DFT results

1. SrZnOTe [Cmc21], (100) surface, 4.2 Å film: HSE06 hybrid DFT calculated band gap 3.14 eV